transition-state theory on HSE06-D3(BJ)//r2SCAN+rVV10 gives tetrakis(tert-butoxo)hafnium adsorbed on a full inhibitor layer of bis(dimethylamino)dimethylsilane (bound by SiMe2(NMe2)2 + H* → SiC4H12N* + C2H7N; 2.1 per nm²), less one molecule per cell, on a-SiO2 (4.1 OH/nm²) (surface cell area 1.45 nm², p = 10 Pa) (remark: not checked against measurements; crowded by its periodic images; one patch of a glass that a learned potential made; the reference layer relaxed to a lower form; the slab has a lower form; with estimated vibrations) a log10 of the equilibrium fractional coverage by the intact molecule at 250 °C, ignoring reactions of -7.1.